Calculated properties

DFT-LDA gives BaYLiTe3 [P21/m] (remark: doubtful: it includes the strain energy of another functional's geometry) a ΔH<sub>f</sub> of -1.48 eV/atom.